| crystal | symmetry | method | result |
|---|---|---|---|
| ZnNiAu$_{2}$O$_{6}$ | C2/c | r2SCAN+U | mean Bader basin volume V$_{Bader}$ of Zn 9.0 Å³; mean Bader basin volume V$_{Bader}$ of Ni 8.6 Å³; mean Bader basin volume V$_{Bader}$ of Au 15.9 Å³; mean Bader basin volume V$_{Bader}$ of O 11.1 Å³ |
| Sc$_{6}$Pd$_{5}$Ge | Immm | DFT (r2SCAN) | mean Bader basin volume V$_{Bader}$ of Sc 11.0 Å³; mean Bader basin volume V$_{Bader}$ of Pd 25.0 Å³; mean Bader basin volume V$_{Bader}$ of Ge 25.6 Å³ |
| tellurium dioxide | Pnma | r2SCAN+rVV10 | mean Bader basin volume V$_{Bader}$ of Te 16.4 Å³; mean Bader basin volume V$_{Bader}$ of O 13.0 Å³ |
| BaAgGa2Ge | Imm2 | DFT (r2SCAN) | mean Bader basin volume V$_{Bader}$ of Ba 26.0 Å³; mean Bader basin volume V$_{Bader}$ of Ag 22.4 Å³; mean Bader basin volume V$_{Bader}$ of Ga 20.4 Å³; mean Bader basin volume V$_{Bader}$ of Ge 24.5 Å³ |
| LaAu2Ga2 | P4/nmm | DFT (r2SCAN) | mean Bader basin volume V$_{Bader}$ of La 22.4 Å³; mean Bader basin volume V$_{Bader}$ of Au 25.1 Å³; mean Bader basin volume V$_{Bader}$ of Ga 15.7 Å³ |
| PuB4 | P4/mbm | DFT (r2SCAN) | mean Bader basin volume V$_{Bader}$ of Pu 18.1 Å³; mean Bader basin volume V$_{Bader}$ of B 8.3 Å³ |
| Ti$_{2}$OsPtSb$_{2}$ | I$\bar{4}$2d | DFT (r2SCAN) | mean Bader basin volume V$_{Bader}$ of Ti 10.9 Å³; mean Bader basin volume V$_{Bader}$ of Os 24.4 Å³; mean Bader basin volume V$_{Bader}$ of Pt 25.0 Å³; mean Bader basin volume V$_{Bader}$ of Sb 23.0 Å³ |
| Rb$_{2}$CaYbBi$_{2}$ | P$\bar{4}$m2 | r2SCAN+rVV10 | mean Bader basin volume V$_{Bader}$ of Rb 34.9 Å³; mean Bader basin volume V$_{Bader}$ of Ca 17.0 Å³; mean Bader basin volume V$_{Bader}$ of Yb 22.8 Å³; mean Bader basin volume V$_{Bader}$ of Bi 69.6 Å³ |
| RbCdZrF$_{7}$ | Cmcm | DFT (r2SCAN) | mean Bader basin volume V$_{Bader}$ of Rb 26.8 Å³; mean Bader basin volume V$_{Bader}$ of Cd 13.6 Å³; mean Bader basin volume V$_{Bader}$ of Zr 9.5 Å³; mean Bader basin volume V$_{Bader}$ of F 15.4 Å³ |
| ScPd$_{2}$AgGa$_{2}$ | P$\bar{3}$m1 | DFT (r2SCAN) | mean Bader basin volume V$_{Bader}$ of Sc 10.9 Å³; mean Bader basin volume V$_{Bader}$ of Pd 20.0 Å³; mean Bader basin volume V$_{Bader}$ of Ag 17.1 Å³; mean Bader basin volume V$_{Bader}$ of Ga 15.0 Å³ |
| CaIrSi | P4/nmm | DFT (r2SCAN) | mean Bader basin volume V$_{Bader}$ of Ca 14.9 Å³; mean Bader basin volume V$_{Bader}$ of Ir 22.3 Å³; mean Bader basin volume V$_{Bader}$ of Si 21.8 Å³ |
| La12MgCo6 | Im-3 | DFT (r2SCAN) | mean Bader basin volume V$_{Bader}$ of La 29.6 Å³; mean Bader basin volume V$_{Bader}$ of Mg 38.9 Å³; mean Bader basin volume V$_{Bader}$ of Co 22.6 Å³ |
| LaNiRhGa$_{2}$ | P4/nmm | DFT (r2SCAN) | mean Bader basin volume V$_{Bader}$ of La 21.0 Å³; mean Bader basin volume V$_{Bader}$ of Ni 17.1 Å³; mean Bader basin volume V$_{Bader}$ of Rh 19.6 Å³; mean Bader basin volume V$_{Bader}$ of Ga 16.0 Å³ |
| SrAg4Bi | F-43m | DFT (r2SCAN) | mean Bader basin volume V$_{Bader}$ of Sr 18.6 Å³; mean Bader basin volume V$_{Bader}$ of Ag 21.0 Å³; mean Bader basin volume V$_{Bader}$ of Bi 31.9 Å³ |
| CaPd2Bi2 | P21/m | DFT (r2SCAN) | mean Bader basin volume V$_{Bader}$ of Ca 15.5 Å³; mean Bader basin volume V$_{Bader}$ of Pd 23.8 Å³; mean Bader basin volume V$_{Bader}$ of Bi 30.5 Å³ |
| Fe$_{2}$Ni$_{8}$Pd | C2/m | DFT (r2SCAN) | mean Bader basin volume V$_{Bader}$ of Fe 10.3 Å³; mean Bader basin volume V$_{Bader}$ of Ni 11.0 Å³; mean Bader basin volume V$_{Bader}$ of Pd 14.7 Å³ |
| Mg$_{8}$RuCu$_{2}$ | Immm | DFT (r2SCAN) | mean Bader basin volume V$_{Bader}$ of Mg 7.5 Å³; mean Bader basin volume V$_{Bader}$ of Ru 57.2 Å³; mean Bader basin volume V$_{Bader}$ of Cu 40.6 Å³ |
| YSc$_{5}$Zn$_{6}$ | Immm | DFT (r2SCAN) | mean Bader basin volume V$_{Bader}$ of Y 16.6 Å³; mean Bader basin volume V$_{Bader}$ of Sc 12.5 Å³; mean Bader basin volume V$_{Bader}$ of Zn 25.1 Å³ |
| Cs$_{3}$LiCo$_{2}$Br$_{8}$ | P$\bar{3}$m1 | r2SCAN+U+rVV10 | mean Bader basin volume V$_{Bader}$ of Cs 39.4 Å³; mean Bader basin volume V$_{Bader}$ of Li 4.0 Å³; mean Bader basin volume V$_{Bader}$ of Co 13.8 Å³; mean Bader basin volume V$_{Bader}$ of Br 41.2 Å³ |
| CsKCl$_{6}$ | P2/m | r2SCAN+rVV10 | mean Bader basin volume V$_{Bader}$ of Cs 34.6 Å³; mean Bader basin volume V$_{Bader}$ of K 22.4 Å³; mean Bader basin volume V$_{Bader}$ of Cl 28.4 Å³ |
| Ca2Ir2InGa3 | Cm | DFT (r2SCAN) | mean Bader basin volume V$_{Bader}$ of Ca 13.8 Å³; mean Bader basin volume V$_{Bader}$ of Ir 26.4 Å³; mean Bader basin volume V$_{Bader}$ of In 23.5 Å³; mean Bader basin volume V$_{Bader}$ of Ga 18.8 Å³ |
| Sc$_{2}$NiAl | P4/mmm | DFT (r2SCAN) | mean Bader basin volume V$_{Bader}$ of Sc 11.6 Å³; mean Bader basin volume V$_{Bader}$ of Ni 21.6 Å³; mean Bader basin volume V$_{Bader}$ of Al 25.1 Å³ |
| Ta$_{4}$Nb$_{2}$Si$_{3}$C$_{3}$ | C2/c | DFT (r2SCAN) | mean Bader basin volume V$_{Bader}$ of Ta 12.8 Å³; mean Bader basin volume V$_{Bader}$ of Nb 12.7 Å³; mean Bader basin volume V$_{Bader}$ of Si 18.1 Å³; mean Bader basin volume V$_{Bader}$ of C 11.4 Å³ |
| YSbSe3 | P21/m | r2SCAN+rVV10 | mean Bader basin volume V$_{Bader}$ of Y 15.4 Å³; mean Bader basin volume V$_{Bader}$ of Sb 23.1 Å³; mean Bader basin volume V$_{Bader}$ of Se 34.4 Å³ |
| Sr$_{2}$ScO$_{3}$Cl | P4/nmm | DFT (r2SCAN) | mean Bader basin volume V$_{Bader}$ of Sr 17.2 Å³; mean Bader basin volume V$_{Bader}$ of Sc 8.4 Å³; mean Bader basin volume V$_{Bader}$ of O 15.4 Å³; mean Bader basin volume V$_{Bader}$ of Cl 28.5 Å³ |
| Fe3Pd | P4/mmm | DFT (r2SCAN) | mean Bader basin volume V$_{Bader}$ of Fe 11.5 Å³; mean Bader basin volume V$_{Bader}$ of Pd 16.7 Å³ |
| Ba$_{3}$(SH)$_{4}$S | P$\bar{3}$m1 | r2SCAN+rVV10 | mean Bader basin volume V$_{Bader}$ of Ba 28.5 Å³; mean Bader basin volume V$_{Bader}$ of H 8.0 Å³; mean Bader basin volume V$_{Bader}$ of S 38.1 Å³ |
| ScCo$_{2}$RhB | P4/mmm | DFT (r2SCAN) | mean Bader basin volume V$_{Bader}$ of Sc 10.0 Å³; mean Bader basin volume V$_{Bader}$ of Co 13.2 Å³; mean Bader basin volume V$_{Bader}$ of Rh 18.0 Å³; mean Bader basin volume V$_{Bader}$ of B 7.2 Å³ |
| LaYCuGa | F-43m | DFT (r2SCAN) | mean Bader basin volume V$_{Bader}$ of La 23.6 Å³; mean Bader basin volume V$_{Bader}$ of Y 17.9 Å³; mean Bader basin volume V$_{Bader}$ of Cu 24.6 Å³; mean Bader basin volume V$_{Bader}$ of Ga 30.1 Å³ |
| Tl$_{3}$AgS$_{2}$ | C2/m | r2SCAN+rVV10 | mean Bader basin volume V$_{Bader}$ of Tl 31.1 Å³; mean Bader basin volume V$_{Bader}$ of Ag 20.6 Å³; mean Bader basin volume V$_{Bader}$ of S 24.8 Å³ |
| SmRh$_{3}$C | Pm$\bar{3}$m | DFT (r2SCAN) | mean Bader basin volume V$_{Bader}$ of Sm 15.6 Å³; mean Bader basin volume V$_{Bader}$ of Rh 16.5 Å³; mean Bader basin volume V$_{Bader}$ of C 7.9 Å³ |
| C$_{28}$H$_{28}$CoN$_{2}$O$_{12}$ | P$\bar{1}$ | r2SCAN+rVV10 | mean Bader basin volume V$_{Bader}$ of N 10.1 Å³; mean Bader basin volume V$_{Bader}$ of H 4.3 Å³; mean Bader basin volume V$_{Bader}$ of Co 9.4 Å³; mean Bader basin volume V$_{Bader}$ of C 9.0 Å³; mean Bader basin volume V$_{Bader}$ of O 16.3 Å³ |